DFT results

At the HSE06 on r2SCAN+rVV10 geometries level, a slab model of the orthorhombic Pca21 Hf₀.₅Zr₀.₅O₂ (101) surface (free-standing, 8 cation layers) (polar axis c, Hf and Zr in alternate planes, at +3% biaxial strain, with 1 × (OH⁻ added on the positive face and H⁺ added on the negative face) per 39 Å² cell) (remark: not checked against measurements; the bare film is only metastable; sensitive to the arrangement of H) shows a change in ionisation energy from the bare film (from the bulk band edge, mean of both faces) of 0.28 eV.